Task: estimate the DFT-PBE result for a neutral titanium monovacancy (site 2 of 3) in Ti6HfN7 [P-1, triclinic] (supercell of 28 atoms).
Answer: average outward displacement of the defect's nearest neighbors 0.075 Å and maximum host-atom displacement 0.138 Å

Q: What does DFT-PBEsol give for a neutral gallium monovacancy (site 2 of 2) in Ga2CuAgSe4 [I-4, tetragonal] (supercell of 32 atoms)?
A: The average outward displacement of the defect's nearest neighbors is -0.148 Å and the maximum host-atom displacement is 0.156 Å.

Q: What does DFT-PBEsol give for a neutral tin monovacancy (site 1 of 2) in Sn3TiO8 [Cmmm, orthorhombic] (supercell of 24 atoms)?
A: The average outward displacement of the defect's nearest neighbors is 0.168 Å and the maximum host-atom displacement is 0.537 Å.

Q: What does DFT-PBE give for a neutral nitrogen monovacancy (next to 3 Al, 1 Ga and 2 Sc) in Al4GaSc3N8 [R-3m, rhombohedral] (supercell of 32 atoms)?
A: The average outward displacement of the defect's nearest neighbors is 0.039 Å and the maximum host-atom displacement is 0.186 Å.

Task: estimate the DFT-PBE result for a neutral tin monovacancy (site 3 of 3) in SnSiGe2 [P3m1, trigonal] (supercell of 36 atoms).
Answer: average outward displacement of the defect's nearest neighbors -0.445 Å and maximum host-atom displacement 0.555 Å

Task: estimate the DFT-PBEsol result for a neutral phosphorus monovacancy in CuSrP [P6_3/mmc, hexagonal] (supercell of 24 atoms).
Answer: average outward displacement of the defect's nearest neighbors 0.254 Å and maximum host-atom displacement 0.254 Å

Q: What does DFT-PBEsol give for a neutral O vacancy (next to 1 Sb and 2 V) in SbVO4 [I-4m2] (24-atom cell)?
A: The average outward displacement of the defect's nearest neighbors is 0.025 Å and the maximum host-atom displacement is 0.432 Å.

Q: What does DFT-PBE give for neutral yttrium on the scandium site (site 2 of 2) in AlSc2Y3N6 [P3m1, trigonal] (supercell of 36 atoms)?
A: The average outward displacement of the defect's nearest neighbors is 0.064 Å and the maximum host-atom displacement is 0.066 Å.

Task: estimate the DFT-r2SCAN result for a neutral Mg vacancy (site 1 of 2) in C14 Mg2Y [P63/mmc] (36-atom cell) (remark: doubtful: the result may have an error that comes from the set-up or the analysis).
Answer: average outward displacement of the defect's nearest neighbors -0.055 Å

Task: estimate the DFT-PBE result for a neutral Y vacancy in AlB2-type YB2 [P6/mmm] (24-atom cell).
Answer: average outward displacement of the defect's nearest neighbors -0.001 Å and maximum host-atom displacement 0.037 Å

Task: estimate the DFT-PBE result for a neutral silicon monovacancy in Ge3Si3N8 [P-6, hexagonal] (supercell of 28 atoms).
Answer: average outward displacement of the defect's nearest neighbors 0.126 Å and maximum host-atom displacement 0.252 Å

Task: estimate the DFT-PBE result for a neutral antimony monovacancy in BiMgYSb [P4/nmm, tetragonal] (supercell of 32 atoms).
Answer: average outward displacement of the defect's nearest neighbors -0.094 Å and maximum host-atom displacement 0.286 Å

Task: estimate the DFT-r2SCAN result for a neutral tellurium monovacancy in Cd2TeSe [P-4m2, tetragonal] (supercell of 32 atoms).
Answer: average outward displacement of the defect's nearest neighbors -0.140 Å and maximum host-atom displacement 0.852 Å

Q: What does DFT-PBEsol give for a neutral tin monovacancy in SnSi2 [I4/mmm, tetragonal] (supercell of 27 atoms)?
A: The average outward displacement of the defect's nearest neighbors is -0.070 Å and the maximum host-atom displacement is 0.160 Å.

Task: estimate the DFT-PBE result for a neutral gallium monovacancy (next to 3 Bi and 1 Sb) in Ga2SbBi [R3m, rhombohedral] (supercell of 28 atoms).
Answer: average outward displacement of the defect's nearest neighbors -0.387 Å and maximum host-atom displacement 0.434 Å

Task: estimate the DFT-PBEsol result for a neutral nitrogen monovacancy (next to 3 Al and 1 Sc) in AlScN2 [P3m1, trigonal] (supercell of 36 atoms).
Answer: average outward displacement of the defect's nearest neighbors 0.037 Å and maximum host-atom displacement 0.121 Å

Q: What does DFT-PBEsol give for neutral tungsten on the iridium site in Ir2WNbO8 [Cmmm, orthorhombic] (supercell of 24 atoms)?
A: The average outward displacement of the defect's nearest neighbors is -0.053 Å and the maximum host-atom displacement is 0.156 Å.

Q: What does DFT-PBEsol give for a neutral iron monovacancy (site 2 of 2) in Ni3Pt3Fe2 [Pmm2, orthorhombic] (supercell of 32 atoms)?
A: The average outward displacement of the defect's nearest neighbors is -0.008 Å and the maximum host-atom displacement is 0.084 Å.

Q: What does DFT (LDA) give for neutral titanium on the strontium site in cubic STO (supercell of 40 atoms)?
A: The average outward displacement of the defect's nearest neighbors is -0.064 Å and the maximum host-atom displacement is 0.064 Å.

Task: estimate the DFT (LDA) result for a neutral nickel monovacancy in PtNiF6 [R-3, rhombohedral] (supercell of 32 atoms).
Answer: average outward displacement of the defect's nearest neighbors 0.061 Å and maximum host-atom displacement 0.068 Å

Q: What does DFT-PBEsol give for a neutral Mg-on-Zn antisite in MgZnO2 [R-3m] (28-atom cell)?
A: The average outward displacement of the defect's nearest neighbors is -0.022 Å and the maximum host-atom displacement is 0.023 Å.

Task: estimate the DFT-PBE result for a neutral arsenic monovacancy (next to 4 Ga) in AlGa4As2Sb3 [R3m, rhombohedral] (supercell of 30 atoms).
Answer: average outward displacement of the defect's nearest neighbors -0.231 Å and maximum host-atom displacement 0.986 Å

Task: estimate the DFT-PBE result for neutral phosphorus on the arsenic site (site 1 of 2) in Ga3PAs2 [P3m1, trigonal] (biaxial ε_∥ = -0.75% in (0001) ({111} in cubic indices), 24 atoms/cell).
Answer: average outward displacement of the defect's nearest neighbors -0.060 Å and maximum host-atom displacement 0.080 Å

Task: estimate the DFT-PBE result for neutral tantalum on the titanium site (site 2 of 2) in Al8RuTaTi2 [Amm2, orthorhombic] (supercell of 36 atoms).
Answer: average outward displacement of the defect's nearest neighbors 0.005 Å and maximum host-atom displacement 0.016 Å

Q: What does DFT-PBEsol give for a neutral silicon monovacancy (site 4 of 4) in MoSi2C3 [P3m1, trigonal] (supercell of 48 atoms)?
A: The average outward displacement of the defect's nearest neighbors is 0.168 Å and the maximum host-atom displacement is 0.205 Å.

Q: What does DFT-PBEsol give for neutral zirconium on the titanium site in TiZrSi4 [P2/c, monoclinic] (supercell of 36 atoms)?
A: The average outward displacement of the defect's nearest neighbors is 0.052 Å and the maximum host-atom displacement is 0.076 Å.

Task: estimate the DFT-PBEsol result for a neutral phosphorus monovacancy (next to 3 Al and 1 In) in Al2InP2As [P3m1, trigonal] (supercell of 24 atoms).
Answer: average outward displacement of the defect's nearest neighbors -0.241 Å and maximum host-atom displacement 1.105 Å

Task: estimate the DFT-PBE result for a neutral selenium monovacancy (site 4 of 8) in Ti2ZrHfSe8 [Pm, monoclinic] (supercell of 24 atoms).
Answer: average outward displacement of the defect's nearest neighbors 0.298 Å and maximum host-atom displacement 0.532 Å

Task: estimate the DFT-PBE result for a neutral nitrogen monovacancy (site 1 of 4) in GeSi2N4 [Cc, monoclinic] (supercell of 28 atoms).
Answer: average outward displacement of the defect's nearest neighbors -0.072 Å and maximum host-atom displacement 0.349 Å

Q: What does DFT-r2SCAN give for a neutral nitrogen monovacancy in rock-salt scandium nitride [Fm-3m, cubic] (supercell of 32 atoms)?
A: The average outward displacement of the defect's nearest neighbors is 0.073 Å and the maximum host-atom displacement is 0.073 Å.

Q: What does DFT-r2SCAN give for a neutral silicon monovacancy in Zr3Si3N8 [R3, rhombohedral] (supercell of 28 atoms)?
A: The average outward displacement of the defect's nearest neighbors is 0.471 Å and the maximum host-atom displacement is 0.934 Å.

Q: What does DFT-PBEsol give for a neutral tantalum monovacancy in Ru2TaTi [P4/mmm, tetragonal] (supercell of 32 atoms)?
A: The average outward displacement of the defect's nearest neighbors is -0.052 Å and the maximum host-atom displacement is 0.108 Å.